Computed values

calcite-type ScBO3, neutral vacancy on the Sc sublattice (V_Sc), Sc-rich; r2SCAN; formation energy: 15.57 eV